{"formula": "single Cl₂ molecule on free-standing 1L h-BN with a triangular N-centred four-atom vacancy whose 6 edge atoms are replaced by O", "xc": "r²SCAN+rVV10", "ZPE correction to the energy of the transition state for passing through, relative to the free gas [eV]": 0.040}
{"formula": "one Ne atom on free-standing graphene with a six-atom hole (one ring) whose 6 rim atoms each carry one H", "xc": "r²SCAN+rVV10", "ZPE correction to the energy of the transition state for passing through, relative to the free gas [eV]": 0.034}
{"formula": "one neon atom on suspended monolayer 1H-WS₂ with a single top-side sulfur vacancy", "xc": "r²SCAN+rVV10", "ZPE correction to the energy of the transition state for passing through, relative to the free gas [eV]": 0.060}
{"formula": "one He atom on free-standing monolayer 1H-MoS2 with two neighbouring S vacancies in the upper face", "xc": "r²SCAN+rVV10", "ZPE correction to the energy of the transition state for passing through, relative to the free gas [eV]": 0.113}
{"formula": "one Ar atom on free-standing monolayer h-BN with a four-atom hole (one N and its three neighbours) whose 6 rim atoms each carry one H", "xc": "r²SCAN+rVV10", "ZPE correction to the energy of the transition state for passing through, relative to the free gas [eV]": 0.030}
{"formula": "one Ar atom on free-standing graphene with a 21.8° tilt boundary of pentagons and heptagons", "xc": "r²SCAN+rVV10", "remark": "bonds of the sheet break open", "ZPE correction to the energy of the transition state for passing through, relative to the free gas [eV]": 0.055}
{"formula": "one H2 molecule on free-standing pristine monolayer InSe", "xc": "r²SCAN+rVV10", "ZPE correction to the energy of the transition state for passing through, relative to the free gas [eV]": 0.143}
{"formula": "one Ne atom on free-standing monolayer h-BN with a four-atom hole (one N and its three neighbours) whose 6 rim atoms each carry one H", "xc": "r²SCAN+rVV10", "ZPE correction to the energy of the transition state for passing through, relative to the free gas [eV]": 0.031}
{"formula": "one He atom on free-standing monolayer h-BN with a triangular nine-atom hole (six B and three N) whose 9 rim atoms each carry one H", "xc": "r²SCAN+rVV10", "ZPE correction to the energy of the transition state for passing through, relative to the free gas [eV]": 0.014}
{"formula": "free-standing porous graphene (one hexagon of six atoms removed, all 6 edge atoms singly H-terminated) with one NH₃ molecule on it", "xc": "r²SCAN+rVV10", "ZPE correction to the energy of the transition state for passing through, relative to the free gas [eV]": 0.129}
{"formula": "single helium atom on a suspended graphene membrane with one carbon atom missing", "xc": "r²SCAN+rVV10", "ZPE correction to the energy of the transition state for passing through, relative to the free gas [eV]": 0.141}
{"formula": "single He atom interacting with a perfect free-standing monolayer of 1H-WS₂", "xc": "r²SCAN+rVV10", "ZPE correction to the energy of the transition state for passing through, relative to the free gas [eV]": 0.114}